Computed values

1. InNiBi (F-43m), (110) surface, 11.2 Å film: optPBE-vdW computed bandgap 0.00 eV
2. ordered In0.8Ga0.2Te0.6Se0.4 (R-3m): DFT-PBEsol ΔH_f -0.32 eV per atom
3. SnInPd4Ca2 (P-3m1): TM average DOS within approximately ±0.4 eV of the Fermi level 0.477 states/eV per atom
4. InAgMg2Se4 (I-42m): N12 ΔH_f -0.69 eV per atom